orthorhombic barium silver gold selenide BaAgAuSe$_2$ (Cmme) | optPBE-vdW (remark: doubtful) | electron effective mass m*: 0.32 m_0
monoclinic Ba$_2$La$_2$O$_2$SeS$_2$ (C2/m) | PBEsol | electron effective mass m*: 0.72 m_0